RbV₃O₈ (rubidium vanadium oxide) [P2₁/m], (011) surface, terminated by O over O and O, from the bulk band edges by HSE → valence band maximum below the vacuum level 8.4 eV
huntite-type neodymium iron borate(10-11) surface, terminated by O over O and Fe, from the bulk band edges by r2SCAN+U (remark: 4f levels left out) → valence band maximum below the vacuum level 7.4 eV
Bi2SiO5 [Cmc21], (100) surface, ending in half a plane of O over Bi, from the bulk band edges by HSE → valence band maximum below the vacuum level 4.4 eV
AgCd2InS4 [Cm], (001) surface, ending in Ag over S, from the bulk band edges by HSE → valence band maximum below the vacuum level 4.7 eV
InCrO₄ (indium chromium oxide) [Cmcm], (112) surface, terminated by O over O, O, O and Cr, from the bulk band edges by r2SCAN+U → valence band maximum below the vacuum level 6.2 eV
farringtonite-type Co3(PO4)2 [P21/c], (011) surface, ending in O (out of PO) over Co, O, P (out of PO) and O, from the bulk band edges by r2SCAN+U → valence band maximum below the vacuum level 7.2 eV
Rb₂LiDyBr₆ (rubidium lithium dysprosium bromide) [Fm-3m], (110) surface, terminated by a half layer of Br over Rb₂LiDyBr₂, from the bulk band edges by r2SCAN+rVV10 (remark: 4f levels left out) → valence band maximum below the vacuum level 7.3 eV
S₂SeZr(101) surface [P2₁/m], terminated by S over ZrS, Se and S, from the bulk band edges by HSE → valence band maximum below the vacuum level 5.5 eV
holmium sesquioxide(201) surface [Ia-3], terminated by O over Ho, HoO₂, 2 O and O, from the bulk band edges by r²SCAN (remark: 4f levels left out) → valence band maximum below the vacuum level 6.2 eV
K2NiF4-type calcium orthosilicate(110) surface, terminated by a half layer of O over Ca₂SiO₂, from the bulk band edges by r²SCAN → valence band maximum below the vacuum level 6.3 eV
AgBaSScSe₂(130) surface [Cmcm], terminated by Ag over BaS, from the bulk band edges by r²SCAN → valence band maximum below the vacuum level 4.3 eV
silver bismuth sulphide(0001) surface [R-3m], terminated by a half layer of Ag over S, from the bulk band edges by HSE → valence band maximum below the vacuum level 4.8 eV
pinchite (Cl₂Hg₅O₄), (130) surface, terminated by Cl (out of Hg₂Cl) over Cl, HgO₂, 2 O, Hg, 2 Hg (out of Hg₂Cl) and 2 Hg, from the bulk band edges by HSE → valence band maximum below the vacuum level 7.4 eV
Cs₂RbBiF₆ (cesium rubidium bismuth fluoride) [Fm-3m], (100) surface, terminated by a half layer of Cs over F, from the bulk band edges by r²SCAN → valence band maximum below the vacuum level 5.0 eV
Gd₆MoO₁₂ (gadolinium molybdenum oxide) [R-3], (0001) surface, terminated by 3 O over 3 O and 3 Gd, from the bulk band edges by r²SCAN → valence band maximum below the vacuum level 6.0 eV
dilead trioxide(100) surface [P2₁/c], terminated by Pb over O and O, from the bulk band edges by HSE → valence band maximum below the vacuum level 6.0 eV